First-principles data

[WC] lithium copper chloride LiCu3Cl4 (#121): mean electron effective mass = 0.30 m_e
[r2SCAN] potassium rubidium lithium telluride KRb3Li4Te4 (#107): mean electron effective mass = 0.26 m_e
[rMGGAC] In2S2Se (R-3m), sheet, 1 layer (remark: doubtful: the run may have ended in a false, metastable or unconverged electronic or spin state): mean electron effective mass = 0.25 m_e
[r2SCAN+D3(BJ)-ATM] Ba5SrS5O (Cm) (remark: doubtful): mean electron effective mass = 0.49 m_e
[rVV10] FeOCl-type zirconium chloronitride, atomically thin sheet, thickness 1 layer: mean electron effective mass = 0.37 m_e
[LDA] silver aluminum gallium selenide Ag4Al3GaSe8 (#1): mean electron effective mass = 0.11 m_e
[TPSS] SnTeS4 (#31), atomically thin sheet, thickness 1 layer: mean electron effective mass = 0.44 m_e
[LDA (VWN)] Ba3Sr3S2Te2Se2 (#10): mean electron effective mass = 0.39 m_e
[rVV10] tin gold fluoride SnAu2F8 (#2), atomically thin sheet, thickness 1 layer (remark: doubtful): mean electron effective mass = 3.02 m_e
[r2SCAN] Ga5N2P2As (#44): mean electron effective mass = 0.11 m_e
[rMGGAC] AcHO2 (#4): mean electron effective mass = 0.42 m_e
[HISS] InSbS3 (C2/m): mean electron effective mass = 0.43 m_e
[r2SCAN] cesium zinc indium phosphide CsZnInP2 (#12): mean electron effective mass = 0.39 m_e
[rVV10] ordered GaSe0.75S0.25 (#12), atomically thin sheet, 3 layers thick: mean electron effective mass = 0.14 m_e
[MS-B86bl] In2Al3GaTe5Se (#8): mean electron effective mass = 0.29 m_e
[r2SCAN] SbTeSe (#12) (remark: doubtful: the gap is so narrow that the bands may be inverted): mean electron effective mass = 0.21 m_e